Calculations on RhP3 (Im-3) with r2SCAN yield a mean net atomic charge of Rh from Bader analysis of 0.02 e and a mean net atomic charge of P from Bader analysis of -0.01 e.
Calculations on tetragonal Cl2F4KTa (P42/mcm) with r2SCAN yield a mean net atomic charge of K from Bader analysis of 0.91 e, a mean net atomic charge of Ta from Bader analysis of 3.10 e, a mean net atomic charge of Cl from Bader analysis of -0.62 e and a mean net atomic charge of F from Bader analysis of -0.69 e.
With r2SCAN, we obtain for tetragonal CCo2CrIn (P4/mmm) a mean net atomic charge of Cr from Bader analysis of 0.89 e, a mean net atomic charge of Co from Bader analysis of 0.16 e, a mean net atomic charge of In from Bader analysis of 0.21 e and a mean net atomic charge of C from Bader analysis of -1.41 e.
With r2SCAN+rVV10, we obtain for tetragonal Ba2MgPd3Sb4 (P-4m2) a mean net atomic charge of Ba from Bader analysis of 1.28 e, a mean net atomic charge of Mg from Bader analysis of 1.55 e, a mean net atomic charge of Pd from Bader analysis of -0.67 e and a mean net atomic charge of Sb from Bader analysis of -0.53 e.